Simulation summary

DFT-HSE06 run on V_O with added S near the a-SiO2/a-InGaZnO4 interface (model 2), 1.3 Å deep in a-InGaZnO4, measured from interface 2 (remark: one site in one model; a metastable level; the glass itself may hold the carrier; this method missed its lab check) finished: (+1/0) charge transition level above the VBM of amorphous InGaZnO4 = 0.89 eV
DFT-HSE06 run on an O vacancy with 2 N in place of 2 O beside it near the interface of amorphous Al2O3 on amorphous InGaZnO4, 0.2 Å into the amorphous InGaZnO4 from interface 1 (remark: one site in one model; one charge is only metastable; the defect moves or rebonds away from this site; includes a wider rearrangement of the stack; an unsure charge correction; this method missed its lab check) finished: (+4/+3) charge transition level above the VBM of amorphous InGaZnO4 = 3.24 eV